monoclinic ZnWO4 by r2SCANh => magnetic moment per atom 0.0 μB per atom
ordered FeGa1.5Al2.5 [R-3m, No. 166] by DFT (r2SCAN) => magnetic moment per atom 0.4 μB per atom
intermetallic Zr2Ta3W [R-3m, No. 166] by DFT (r2SCAN) => magnetic moment per atom 0.0 μB per atom
ZnHfRuO6 [P-421m] by DFT (r2SCAN) (remark: the magnetic order is undecided) => magnetic moment per atom 0.2 μB per atom
hafnium iron silver arsenide HfFe3Ag2As4 [P2_1/c, No. 14] by r2SCAN+rVV10 => magnetic moment per atom 0.0 μB per atom
strontium iron silicide SrFeSi [P-6m2, No. 187] by DFT (r2SCAN) => magnetic moment per atom 0.0 μB per atom
cubic In2Ge2O7 by DFT (r2SCAN) => magnetic moment per atom 0.0 μB per atom
lithium magnesium hydride LiMgH3 [R-3, No. 148] by DFT (r2SCAN) => magnetic moment per atom 0.0 μB per atom
ThB [Cmcm] by DFT (r2SCAN) => magnetic moment per atom 0.0 μB per atom
magnesium indium oxide MgInO2 [P4/nmm, No. 129] by DFT (r2SCAN) => magnetic moment per atom 0.0 μB per atom
yttrium magnesium oxide Y2MgO4 [Pbca, No. 61] by DFT (r2SCAN) => magnetic moment per atom 0.0 μB per atom
Fe3Co4Ga [Im-3m] by DFT (r2SCAN) => magnetic moment per atom 1.9 μB per atom
LiMgZnCoMn2O8 [P4_3, No. 78] by hybrid DFT (HSE06) => magnetic moment per atom 0.4 μB per atom
nickel gallium telluride NiGaTe2 [Pc, No. 7] by r2SCAN+rVV10 => magnetic moment per atom 0.0 μB per atom
ruthenium iridium oxide RuIr2O7 [P-1, No. 2] by r2SCAN+rVV10 => magnetic moment per atom 0.0 μB per atom
yttrium boride Y7B [Amm2, No. 38] by DFT (r2SCAN) (remark: the magnetic order is undecided) => magnetic moment per atom 0.5 μB per atom
Mo15S19 [P63/m] by DFT (r2SCAN) (remark: the magnetic order is undecided) => magnetic moment per atom 0.0 μB per atom
Ba2Si(BF4)2F6 [P-1, No. 2] by DFT (r2SCAN) => magnetic moment per atom 0.0 μB per atom
RbNaCoMnSe3 [P2_1/c, No. 14] by DFT (r2SCAN) (remark: the magnetic order is undecided) => magnetic moment per atom 0.3 μB per atom
zirconium niobium oxide ZrNbO4 [P-1, No. 2] by DFT (r2SCAN) => magnetic moment per atom 0.2 μB per atom
GaP3N6 [P2_1/c, No. 14] by r2SCAN+rVV10 => magnetic moment per atom 0.0 μB per atom
intermetallic HfVZn2 [R-3m, No. 166] by DFT (r2SCAN) => magnetic moment per atom 0.0 μB per atom
intermetallic Y2W2Fe3Co12 [R-3m, No. 166] by DFT (r2SCAN) => magnetic moment per atom 1.3 μB per atom
nickel selenide NiSe [F-43m, No. 216] by r2SCAN+rVV10 => magnetic moment per atom 0.0 μB per atom
platinum gold zirconium oxide PtAu2ZrO5 [Pmn2_1, No. 31] by DFT (r2SCAN) => magnetic moment per atom 0.0 μB per atom
sodium yttrium germanide NaYGe [P6_3/mmc, No. 194] by DFT (r2SCAN) => magnetic moment per atom 0.0 μB per atom
rhodium tungsten oxide Rh2WO6 [Pnma, No. 62] by r2SCANh => magnetic moment per atom 0.0 μB per atom
Ba2AgNbO6 [Fm-3m] by hybrid DFT (HSE06) => magnetic moment per atom 0.0 μB per atom
Ni2FeSbO6 [Pna2_1, No. 33] by r2SCAN+U (remark: the magnetic order is undecided) => magnetic moment per atom 0.0 μB per atom
CsTe3I [P2] by DFT (r2SCAN) => magnetic moment per atom 0.0 μB per atom
Nb5O7 [Cmmm] by DFT (r2SCAN) => magnetic moment per atom 0.0 μB per atom
molybdenum silicide Mo9Si [P6_3/mmc, No. 194] by DFT (r2SCAN) => magnetic moment per atom 0.0 μB per atom